Calculated properties

CdZnHg2Se3Te (Cm) by DFT-LDA (remark: doubtful: it includes the strain energy of another functional's geometry) => formation energy referenced to the R3m phases of CdHg3Se3Te and CdZn3Se3Te 3.982 meV per atom